formula & method & result \\
\hline
SiC(110) (F-43m) covered by Cu$_3$VSe$_4$(110) & r²SCAN+rVV10 & separation work 1.23 J/m^2; shortest interatomic distance across the interface 1.94 Å; interface dipole -0.828 eV \\
BaO(100) covered by CuSbS$_2$(001) & r²SCAN+rVV10 & separation work 0.687 J/m^2; shortest interatomic distance across the interface 1.92 Å; interface dipole 1.70 eV \\
cubic GeTe(100) covered by Mg$_3$NF$_3$(100) & r²SCAN+rVV10 & separation work 0.681 J/m^2; shortest interatomic distance across the interface 2.24 Å; interface dipole -2.20 eV \\
Cmcm Sr2Ta2O7(010) on P-4m2 InGaP2(100) [zincblende (110)] & r²SCAN+rVV10 with HSE06 band edges & barrier height for holes going from the film to the substrate -3.37 eV; barrier height for electrons going from the substrate to the film -0.795 eV \\